DFT results

Within GGA-PBE, MgAgP (space group Pnma) is found to have a mean atomic volume of 17.7 A^3/atom.
Within GFN1-xTB (tight binding), orthorhombic MoS₄Zr (space group Cmmm) (P = 1 GPa) (remark: doubtful: it relaxed to a cell whose proportions differ from the given one's by over 8%) is found to have a mean atomic volume of 20.8 A^3/atom.
Within GGA-PBE, HfTiGe2 (space group P21/m) is found to have a mean atomic volume of 17.5 A^3/atom.
Within PET-MAD-S 1.6 (machine-learned potential), hexagonal CuIr (space group P6̄m2) (uniaxial [11̄00] strain of -1.5%) is found to have a mean atomic volume of 13.1 A^3/atom.